* TiC/2.1 nm HfO2/0.5 nm SiO2 gate stack with 2 Al in the cap plane, 3 vacancies in the oxygen plane, 4 vacancies in the contact plane, and 3 N and 1 O in the second plane: PBE threshold voltage 1.05 V, log10 of the gate leakage -12.4 A/cm², channel charge 1.32e-06 10¹²/cm², effective work function 5.25 eV, work of separation 7.47 J/m²
* TiN electrode on 2.4-nm-thick HfO2 and 0.7-nm-thick SiO2 with 1 Al and 2 Zr atoms in the capping plane plus 3 oxygen-plane and 4 contact-plane vacancies: PBE threshold voltage 0.215 V, log10 of the gate leakage -6.21 A/cm², channel charge 6.68 10¹²/cm², effective work function 4.43 eV, work of separation 8.91 J/m²